DFT results

With TASK, we obtain for MnCo5 in P4/mmm (remark: doubtful) a net spin moment of 2.1 Bohr magnetons per atom.
Calculations on the (100) surface of AuNi2Hf2 in P4/mbm, #127 (10.4 Å film) with r2SCAN yield a surface energy γ of 2.2 J/m^2.
With PBEsol, we obtain for CdZn3S2Se2 in Amm2 (remark: doubtful) a ⟨ε∞⟩ of 6.903 and a n∞ (orientational average) of 2.627.
With HSE06, we obtain for neutral H(i) in ZnMgGe3O8 in Cm, #8 (26-atom cell) a calculated largest spacing between adjacent energy levels near the Fermi level of 4.210 eV and a calculated E_LUMO − E_HOMO of 0.000 eV.
Calculations on CeCuOS in P4/nmm with vdW-DF2 yield a largest on-site spin moment of 0.907 Bohr magnetons.
With PBEsol, we obtain for a (100)-cut slab of FeCuCa2O3S (about 8 Å thick, with Al for the outermost Fe) a net spin moment of 0.2 Bohr magnetons per atom.
Calculations on Si substituting for In (site 3 of 3) in In6AlP7 in C2 (1 in 12) with HSE06 yield a calculated largest spacing between adjacent energy levels near the Fermi level of 1.606 eV and a calculated E_LUMO − E_HOMO of 0.000 eV.
Calculations on a neutral Ta-on-Hf antisite (site 2 of 2) in Hf3Ta2NbC6 in P-3m1 (36-atom cell, from the pure elements) with SevenNet-l3i5 (machine-learned potential) yield a formation energy of 0.8 eV.
Calculations on Cl(O) in CmO2 in Fm-3m, #225 (1 in 16) with r2SCAN yield a net spin magnetisation per cell of 49 Bohr magnetons and a largest on-site spin moment of 6.042 Bohr magnetons.
Calculations on a neutral Ti-on-Mo antisite in Ti3MoAl2 in P-3m1 (54-atom cell) with rev-vdW-DF2 yield a D(E) averaged from about 0.4 eV below to about 0.4 eV above EF of 0.683 states/eV per atom.
With r2SCAN+SOC, we obtain for Nb substituting for Hf (site 1 of 2) in Hf2InC in R3m (1 in 14) (remark: doubtful: it includes the strain energy of another functional's geometry) a ΔE_sub of 0.6 eV.
With HISS, we obtain for a sheet of VSe2 in R3m (2 layers) a calculated E_gap of 1.0 eV.
Calculations on the (100) surface of ordered Cd0.2Hg0.8Te in Imm2, #44 (9.2 Å film) with HISS (remark: doubtful: the cells may differ in a second way, such as a distortion that only some of them made, so their differences needn't come from the stated change) yield a calculated E_gap of 1.7 eV. Experiment gives bulk Cd0.2Hg0.8Te (alloy, F-43m) a band gap of 0.16 eV (298 K, optical absorption).
With HSE06, we obtain for the (010) surface of Rh6Zn5B in Immm (8.9 Å film) a calculated E_gap of 0.0 eV.
Calculations on the (11-20) surface of PdS in P63/mmc, #194 (7.2 Å film) with PBEsol yield a surface energy γ of 0.6 J/m^2.
Calculations on the (100) surface of Cu3Pd in I4/mmm, #139 (9.2 Å film) with BLYP yield a D(E) averaged from about 0.2 eV below to about 0.2 eV above EF of 0.275 states/eV per atom.
Calculations on neutral Cu(i) in VZrO4 in P2/c, #13 (24-atom cell) with N12 (remark: doubtful) yield a calculated largest spacing between adjacent energy levels near the Fermi level of 0.428 eV.
With MS1, we obtain for TaSrNO2 in Pm, #6 a calculated largest spacing between adjacent energy levels near the Fermi level of 1.271 eV and a calculated E_LUMO − E_HOMO of 1.271 eV. Measurements on TaSrNO2 (perovskite, I4/mcm) find an optical gap of 2.1 eV (powder, 298 K, diffuse reflectance onset).
Calculations on the (110) surface of ScIrGa2 in Cmcm (7.7 Å film) with rMS-RPBEl yield a WF of 3.4 eV.
Calculations on neutral V(N) (next to 3 Hf and 3 Y) in HfY2N3 in P-3m1, #164 (24-atom cell) with r2SCAN yield a mean outward relaxation of the nearest neighbours around the defect of 0.059 Å and a displacement d_max of the most displaced host atom of 0.076 Å.
Calculations on the (001) surface of V2RhPd2 in I4/mmm (9.4 Å film) with PBEsol yield a WF of 4.5 eV.
With r2SCAN, we obtain for neutral V(Ag) in Zn2AgSc in Fm-3m, #225 (32-atom cell, from the pure elements) a formation energy of 2.0 eV.
Calculations on the (110) surface of Ru2AuAl3 in P4/mmm (6.5 Å film) with LDA (remark: doubtful) yield a D(E) averaged from about 0.2 eV below to about 0.2 eV above EF of 0.552 states/eV per atom.
Calculations on O(N) (site 4 of 4) in Al2Ga3InN6 in Pmm2, #25 (16.7% O) with r2SCAN yield an a of 3.222 Å, a unit-cell edge length b of 9.648 Å, a c-axis lattice parameter of 4.633 Å, an avg. dopant–NN distance (4 neighbors) of 2.048 Å and a ΔV_atom/V_atom of 2.941 %.
With MS1, we obtain for neutral V(F) (next to 1 Li) in HfCaLi2F8 in I-4, #82 (24-atom cell, from the pure elements) (remark: doubtful: it includes the strain energy of another functional's geometry) a formation energy of 6.5 eV.
Calculations on the (001) surface of CaGeO3 in C2/c, #15 (10.7 Å film) with rigid-ion Morse (force field) yield a surface energy γ of 1.1 J/m^2.
Calculations on Ge5Si5C2 in P1 with r2SCAN yield an a of 3.641 Å, a unit-cell edge length b of 6.430 Å and a c-axis lattice parameter of 9.718 Å.
Calculations on the (010) surface of FeNiSe4 in P21/c (11.6 Å film) with r2SCAN (remark: doubtful) yield a calculated E_gap of 0.0 eV.
Calculations on the (010) surface of Zr3C2O in C2/m, #12 (4.9 Å film) with HISS (remark: doubtful: it includes the strain energy of another functional's geometry) yield a surface energy γ of 2.6 J/m^2.
Calculations on the (110) surface of ordered HgSe0.5Te0.5 in Pmn21, #31 (12.0 Å film) with r2SCAN yield a surface energy γ of 0.2 J/m^2.
Calculations on LaRuSn in C2/m with HSE06 yield a D(E) averaged from about 0.2 eV below to about 0.2 eV above EF of 0.283 states/eV per atom.
Calculations on ZnGeO3 in Pnma with r2SCAN yield an a of 5.073 Å, a unit-cell edge length b of 7.314 Å and a c-axis lattice parameter of 4.992 Å.